amorphous In-Ga-Zn oxide (In:Ga:Zn = 1:3:2), O atom (bonded to 3 Ga at 1.85 to 1.93 Å), defect-free, quenched sample 2 by LAK on r²SCAN geometries (remark: such values missed their lab check; a learned potential made the glass) -> C_Q (e²qQ/h) of ¹⁷O 5.85 MHz
underdense amorphous InGaZnO4 of density 5.53 g/cm³, O atom (bonded to 2 In and 2 Zn; 2.95 Å from the defect) at interstitial H (charge -1; as H on metal; nearest metals In at 1.9 Å, In at 2.0 Å, In at 3.6 Å, In at 3.7 Å and In at 3.7 Å) by HSE06 on r²SCAN geometries (remark: such values missed their lab check; a learned potential made the glass; usually not the lowest form at this charge) -> C_Q (e²qQ/h) of ¹⁷O 2.97 MHz
amorphous 2:2:1 indium-gallium-zinc oxide, O atom (bonded to 1 In and 2 Ga; 2.04 Å from the defect) at interstitial H (charge -1; as a hydroxyl; nearest metals Ga at 2.5 Å, In at 2.7 Å, Ga at 3.2 Å, In at 3.2 Å and Ga at 3.5 Å) by LAK on r²SCAN geometries (remark: such values missed their lab check; a learned potential made the glass; it may ionize in a larger cell; metals trap two of the electrons, and in HSE06 such forms are almost never as stable as charge +1; includes a lasting rearrangement of the glass) -> C_Q (e²qQ/h) of ¹⁷O 3.25 MHz
amorphous In-Ga-Zn oxide (In:Ga:Zn = 1:2:1), O atom (bonded to 2 In and 1 Ga; 3.63 Å from the defect) at interstitial H (charge -1; as H on metal; nearest metals Zn at 1.7 Å, In at 2.0 Å, In at 2.6 Å, Zn at 3.0 Å and Ga at 3.1 Å) by HSE06 on r²SCAN geometries (remark: such values missed their lab check; a learned potential made the glass; usually not the lowest form at this charge) -> C_Q (e²qQ/h) of ¹⁷O -4.70 MHz
amorphous 1:1:2 indium-gallium-zinc oxide, O atom (bonded to 1 Ga and 3 Zn; to 1 Ga and 2 Zn without the defect; 2.58 Å from the defect) at an O vacancy holding two H (charge 0; as two H on metals; the missing O was bonded to 1 In, 1 Ga and 2 Zn; nearest metals In at 1.9 Å, Zn at 2.4 Å, Zn at 2.4 Å, Ga at 2.7 Å and Zn at 3.4 Å) by HSE06 on r²SCAN geometries (remark: such values missed their lab check; a learned potential made the glass; includes a lasting rearrangement of the glass) -> C_Q (e²qQ/h) of ¹⁷O 2.39 MHz
indium zinc oxide (amorphous, 5 In per 1 Zn), O atom (bonded to 3 In and 1 Zn; 2.82 Å from the defect) at an O vacancy holding one H (charge +1; as H on metal; the missing O was bonded to 4 In; nearest metals In at 2.2 Å, In at 2.3 Å, In at 2.5 Å, In at 2.7 Å and Zn at 2.9 Å) by LAK on r²SCAN geometries (remark: such values missed their lab check; a learned potential made the glass; the sign means little, as η is near 1) -> C_Q (e²qQ/h) of ¹⁷O -1.80 MHz
amorphous In-Zn oxide (In:Zn = 1:3), O atom (bonded to 1 In and 3 Zn; 3.28 Å from the defect) at interstitial H (charge +1; as a hydroxyl; nearest metals Zn at 2.4 Å, Zn at 2.4 Å, Zn at 2.5 Å, Zn at 2.9 Å and Zn at 2.9 Å) by r²SCAN (remark: such values missed their lab check; a learned potential made the glass; the sign means little, as η is near 1) -> C_Q (e²qQ/h) of ¹⁷O -3.06 MHz, electric field gradient asymmetry parameter 0.93
amorphous 10:1:1 indium-gallium-zinc oxide, O atom (of a hydroxyl; neighbours In at 2.11 Å (which has 6 O), In at 2.14 Å (6 O); H at 0.983 Å; 0.98 Å from the defect) at interstitial H (charge -1; as a hydroxyl; nearest metals In at 2.6 Å, Ga at 2.7 Å, In at 2.7 Å, In at 3.1 Å and Zn at 3.2 Å) by HSE06 on r²SCAN geometries (remark: such values missed their lab check; a learned potential made the glass; metals trap two of the electrons, and in HSE06 such forms are almost never as stable as charge +1; includes a lasting rearrangement of the glass) -> C_Q (e²qQ/h) of ¹⁷O -6.02 MHz, electric field gradient asymmetry parameter 0.79
indium gallium oxide (amorphous, 3 In per 1 Ga), O atom (bonded to 1 In and 2 Ga; 3.04 Å from the defect) at an O vacancy (charge 0; the missing O was bonded to 1 In and 2 Ga; nearest metals Ga at 1.6 Å, Ga at 1.9 Å, In at 2.0 Å, Ga at 3.2 Å and In at 3.2 Å) by LAK on r²SCAN geometries (remark: such values missed their lab check; a learned potential made the glass) -> C_Q (e²qQ/h) of ¹⁷O 4.01 MHz
amorphous 3:1:1 indium-gallium-zinc oxide, O atom (bonded to 2 In and 2 Ga; 3.95 Å from the defect) at interstitial H (charge +1; as a hydroxyl; nearest metals Ga at 2.5 Å, Zn at 2.6 Å, In at 2.7 Å, In at 2.9 Å and In at 3.1 Å) by HSE06 on r²SCAN geometries (remark: such values missed their lab check; a learned potential made the glass) -> C_Q (e²qQ/h) of ¹⁷O 4.28 MHz
amorphous Ga-Zn oxide (Ga:Zn = 2:1), O atom (bonded to 2 Ga and 1 Zn; 2.93 Å from the defect) at an O vacancy holding two H (charge +2; as one H on metal and a hydroxyl; the missing O was bonded to 3 Ga; nearest metals Ga at 1.6 Å, Ga at 2.0 Å, Ga at 2.3 Å, Zn at 3.1 Å and Ga at 3.2 Å) by LAK on r²SCAN geometries (remark: such values missed their lab check; a learned potential made the glass) -> C_Q (e²qQ/h) of ¹⁷O 5.47 MHz
indium zinc oxide (amorphous, 1 In per 1 Zn), O atom (of a hydroxyl; neighbours Zn at 1.98 Å (which has 5 O), In at 2.24 Å (5 O); H at 0.999 Å; 1.0 Å from the defect) at interstitial H (charge -1; as a hydroxyl; nearest metals Zn at 2.4 Å, Zn at 2.4 Å, Zn at 2.5 Å, In at 2.7 Å and In at 3.0 Å) by HSE06 on r²SCAN geometries (remark: such values missed their lab check; a learned potential made the glass; it may ionize in a larger cell; metals trap two of the electrons, and in HSE06 such forms are almost never as stable as charge +1; the sign means little, as η is near 1) -> C_Q (e²qQ/h) of ¹⁷O 3.51 MHz, electric field gradient asymmetry parameter 0.85